Calculated properties

compound & symmetry & observed & method & result \\
\hline
La$_6$Ni$_2$Pd & Immm & - & r2SCAN meta-GGA & number of 5d electrons per lanthanum atom in filled states 2.3; centre of gravity of the occupied La 5d states with respect to the Fermi energy -1.51 eV; number of 4f electrons per lanthanum atom in filled states 0.2; centre of gravity of the occupied La 4f states with respect to the Fermi energy -1.43 eV; number of 3d electrons per nickel atom in filled states 8.8; centre of gravity of the occupied Ni 3d states with respect to the Fermi energy -2.11 eV \\
Y$_2$RuSi & P2$_1$/m & - & r2SCAN meta-GGA & reflectivity for light of wavelength 450 nm 54 %; reflectivity for light of wavelength 550 nm 51 %; reflectivity for light of wavelength 633 nm 54 %; reflectivity for light of wavelength 650 nm 55 % \\
RbUSe$_2$F & P2$_1$/m & - & r2SCAN+rVV10 & E$_{form}$ -2.21 eV/atom \\
Rb$_2$NaMoF$_6$ & Fm$\bar{3}$m & - & HSE06 hybrid DFT & computed minimum direct band gap 4.76 eV \\
Tl3AgMg2F9 & C2/m & - & r2SCAN meta-GGA & first-neighbor distance r(Mg–F) 1.99 Å; first-neighbor distance r(Ag–F) 2.07 Å; first-neighbor distance r(Tl–F) 2.86 Å \\
Fe2Si & P4/mmm & - & r2SCAN meta-GGA & mean Bader effective charge Q$_B$ of Fe -0.15 e; mean Bader effective charge Q$_B$ of Si 0.30 e \\
KAu(N$_3$)$_4$ & C2/c & - & r2SCAN meta-GGA & DOS effective mass m$_d$* of the conduction band 6.3 mₑ; effective density of states for electrons at T = 300 K 4e+20 cm⁻³; spacing of the two lowest CBs 0.00 eV; m$_h$ 6.5 mₑ; density of states effective mass of holes 12 mₑ; 300 K effective density of valence-band states N$_V$ 1e+21 cm⁻³ \\
FePt$_3$ & Pmmn & FePt3 (Cu3Au type, Pm-3m): ordered moment 3.3 μB (for Fe, 0 K, saturation moment) & r2SCAN meta-GGA & Fe local moment 3.49 μB \\
CuGaSeS & I2$_1$2$_1$2$_1$ & - & r2SCAN meta-GGA & stiffness matrix element C$_{11}$ 105 GPa; stiffness matrix element C$_{12}$ 62.6 GPa; stiffness matrix element C$_{13}$ 62.1 GPa; stiffness matrix element C$_{22}$ 106 GPa; stiffness matrix element C$_{23}$ 63.1 GPa; stiffness matrix element C$_{33}$ 108 GPa \\
La$_2$Co$_2$Sn$_2$C & C2/m & - & r2SCAN meta-GGA & CIE L* 73; CIELAB red-green coordinate a* 0.00; CIELAB b* (+ yellow, − blue) 2; CIELAB chroma C* 2 \\
Sr3Pt2Ge4 & C2/m & - & r2SCAN meta-GGA & Sr 4d PDOS at E$_F$ (states/eV/Sr atom) 0.35; Pt 5d PDOS at E$_F$ (states/eV/Pt atom) 0.26; Ge 4s PDOS at E$_F$ (states/eV/Ge atom) 0.030; Ge 4p PDOS at E$_F$ (states/eV/Ge atom) 0.39 \\
MgPd$_2$Al$_2$ & P$\bar{3}$m1 & - & r2SCAN meta-GGA & worst-axis ρ$_{0λ}$ 10.5 ×10⁻¹⁶ Ω m² \\
ZrTaNb$_2$ & P4/mmm & - & r2SCAN meta-GGA & mean Bader effective charge Q$_B$ of Zr 0.74 e; mean Bader effective charge Q$_B$ of Ta -0.17 e; mean Bader effective charge Q$_B$ of Nb -0.28 e \\
natroxalate (sodium oxalate) & - & - & r2SCAN meta-GGA & electron band mass 3.00 mₑ \\
Sr$_5$TeSe$_4$ & I4/m & - & r2SCAN+rVV10 & G 28.9 GPa; modulus of elasticity in tension 71.2 GPa; Poisson's ratio 0.23; mass per unit volume 4.61 g/cm^3; hydrostatic bulk modulus 44.2 GPa; elastic anisotropy (universal index) 0.74 \\
BaCuBi$_3$ & Pmn2$_1$ & - & r2SCAN+rVV10 & number of 5p electrons per barium atom in filled states 6.0; centre of gravity of the occupied Ba 5p states with respect to the Fermi energy -14.01 eV; number of 3d electrons per copper atom in filled states 9.8; centre of gravity of the occupied Cu 3d states with respect to the Fermi energy -3.24 eV; number of 6s electrons per bismuth atom in filled states 1.9; centre of gravity of the occupied Bi 6s states with respect to the Fermi energy -10.92 eV \\
Ni$_5$CuGa$_4$ & P4/mmm & - & r2SCAN meta-GGA & unscreened free-electron (Drude) plasma energy 6.09 eV; minimum principal-axis bare plasma energy ħω_p,min 4.96 eV; energy of the lowest-lying plasmon 16.34 eV; plasmonic quality factor −ε$_1$/ε$_2$ at 633 nm 0.44; total solar absorptance of an opaque surface 38 %; light transmittance τ$_v$ of a 10 nm layer 38 % \\
C13H18BrNO2 & P21 & - & r2SCAN+rVV10 & EFG V$_{zz}$ (N) -1.93 ×10²¹ V/m²; EFG asymmetry (N) 0.69; magnitude of C$_Q$(N) 0.956 MHz; max. NQR freq. (N) 0.882 MHz; EFG V$_{zz}$ (Br) -6.72 ×10²¹ V/m²; EFG asymmetry (Br) 0.76 \\
cubic double perovskite barium yttrium ruthenate & - & - & r2SCAN meta-GGA & dE_g/dP -9.1 meV/GPa; computed volume deformation potential of the band gap a$_V$ 1.36 eV; computed derivative of the smallest direct gap with respect to ln V 1.15 eV; logarithmic derivative of the magnetic moment with respect to volume 0.15; hydrostatic bulk modulus 149 GPa \\
Ti8ZnBi2 & C2/m & - & r2SCAN meta-GGA & stiffness matrix element C$_{11}$ 130 GPa; stiffness matrix element C$_{12}$ 88.7 GPa; stiffness matrix element C$_{13}$ 59.8 GPa; stiffness matrix element C$_{22}$ 127 GPa; stiffness matrix element C$_{23}$ 82.2 GPa; stiffness matrix element C$_{33}$ 163 GPa \\
La$_5$CoAu$_2$ & Pbam & - & r2SCAN meta-GGA & number of 5d electrons per lanthanum atom in filled states 2.3; centre of gravity of the occupied La 5d states with respect to the Fermi energy -1.55 eV; number of 4f electrons per lanthanum atom in filled states 0.2; centre of gravity of the occupied La 4f states with respect to the Fermi energy -1.50 eV; number of 3d electrons per cobalt atom in filled states 7.9; centre of gravity of the occupied Co 3d states with respect to the Fermi energy -1.84 eV \\
SrRhCuSb$_2$ & P4/nmm & - & r2SCAN meta-GGA & interband ε$_2$ at 0.5 eV 83; interband ε$_2$ at 0.75 eV 38; interband ε$_2$ at 1 eV 25; interband ε$_2$ at 1.25 eV 21; interband ε$_2$ at 1.5 eV 14; interband ε$_2$ at 2 eV 9.8 \\
K$_2$LiPdF$_6$ & I4/mmm & - & r2SCAN meta-GGA & mean Bader effective charge Q$_B$ of K 0.90 e; mean Bader effective charge Q$_B$ of Li 0.92 e; mean Bader effective charge Q$_B$ of Pd 1.58 e; mean Bader effective charge Q$_B$ of F -0.72 e \\
Na$_3$YBi$_2$S$_6$ & C2/m & - & HSE06 hybrid DFT & computed VBM–CBM gap 2.76 eV \\